We ran r2SCAN+D4 on P₂S₆Br₂ in C2, No. 5 and found that its formation energy per atom is -0.19 eV atom⁻¹.
When ReVY₂N₆ in R3, No. 146 is calculated with r²SCAN, the cell volume per atom is 11.7 Å^3/atom.